Simulation summary

AcAu2In2 (I4/mmm); DFT (r2SCAN); wavelength (dip in reflectance) 510 nm; reflectance (dip in reflectance) 49 %
NiAlCrO4 (P41); r2SCAN+U; net magnetic moment 0.14 μB/atom